According to LDA, trigonal Zr3S4Se2 (space group P31m) has a volume per atom of 21.8 Å^3/atom.
According to r2SCAN, Ir5Si (space group Cmmm) (on the lattice of Co5Si) has a near-Fermi-level density of states (DOS, window half-width ≈ 0.2 eV) of 0.531 states/eV per atom.
According to HSE06+D3(BJ), monoclinic ordered ScOI0.5Br0.5 (space group C2/m) has a largest normal-mode wavenumber at the simulation cell's Brillouin-zone center of 610.5 cm-1.
According to r2SCAN, monoclinic InBiSe3 (space group P21/m) has a formation energy of -0.54 eV atom⁻¹.
At the HSE06 level, Rb2PdAuF6 (space group Fm-3m) shows a computed E_gap of 0.00 eV.
According to PBEsol, monoclinic Mg2Sb2O7 (space group C2/m) (remark: without LO-TO splitting) has a top zone-centre optical mode of 907 cm-1.
At the r2SCAN+SOC level, Cu2In4BiSbTe4 (space group C222) shows a formation energy of -0.27 eV atom⁻¹.
According to optB88-vdW, RbLi5Bi2 (space group P3m1) (remark: without LO-TO splitting) has a top zone-centre optical mode of 422 cm-1.
At the r2SCAN level, tetragonal Ta2HfCN2 (space group I4mm) shows a ρ of 14.35 g/cc, a mean nearest-neighbor separation of 2.189 Å, a lattice parameter a of 3.144 Å, a c of 13.59 Å and a mean distance d_avg of the 6 nearest atoms from the Ta site of 2.248 Å.
At the RPA@r2SCAN level, Zr2S (space group P-3m1) shows a formation energy of -1.26 eV atom⁻¹.
At the rMS-RPBEl level, tetragonal CuAgSrSi2 (space group I-4m2) shows a formation energy of -0.25 eV atom⁻¹.
According to optB86b-vdW, RbCd4P2Bi (space group R-3m) has a near-Fermi-level density of states (DOS, window half-width ≈ 0.2 eV) of 0.136 states/eV per atom.